DFT results

compound; symmetry; system; functional; remark; result
rammelsbergite (nickel diarsenide); Pnnm, No. 58; -; DFT (LDA); -; density of states N(E) averaged over approximately EF ± 0.2 eV 0.403 states/eV per atom
VNb2Mn3; P4/mmm, No. 123; using the TaNb2Mn3 cell parameters; hybrid DFT (HSE06); -; density of states N(E) averaged over approximately EF ± 0.2 eV 0.199 states/eV per atom
tin monotelluride; P42/mmc, No. 131; -; DFT (r2SCAN); -; "density of states N(E) averaged over approximately EF ± 0.2 eV 0.621 states/eV per atom; orientationally averaged unscreened plasma frequency 4.799 eV; intraband plasma frequency ωp (E ∥ ab) 3.925 eV; Drude plasma frequency for light polarized along c 6.186 eV; directionally averaged resistivity–mean free path product 16.10 10⁻¹⁶ Ω m²; bulk resistivity × MFP, basal plane 22.55 10⁻¹⁶ Ω m²"
Gd3ScO; Pm-3m, No. 221; P = 1.5 GPa; HISS; not the ground state; "density of states N(E) averaged over approximately EF ± 0.2 eV 0.381 states/eV per atom; spin polarization ratio near the Fermi energy 33.60 %; highest spin magnetic moment among all atomic sites 7.258 μB"